{"formula": "SnF3", "sg": "#148", "xc": "r2SCAN", "remark": "with a line 88% as strong at 153 cm⁻¹", "frequency of the most intense Raman mode in the 120–400 cm⁻¹ range [cm⁻¹]": 239}
{"formula": "GeClF", "sg": "P21/c", "case": "window: 120 400", "xc": "r²SCAN+D4", "frequency of the most intense Raman mode in the 120–400 cm⁻¹ range [cm⁻¹]": 301, "absolute Raman efficiency of the dominant line in the 120–400 cm⁻¹ window [10⁻⁹ per cm and steradian]": 495.2, "total Raman scattering efficiency in the 120–400 cm⁻¹ range (excluding LO modes) [10⁻⁹ per cm and steradian]": 876.8, "integrated intensity of the strongest Raman peak between 120 and 400 cm⁻¹ relative to the total above 50 cm⁻¹ (LO modes excluded) [%]": 36, "maximum zone-center phonon frequency without the nonanalytic correction [cm⁻¹]": 447}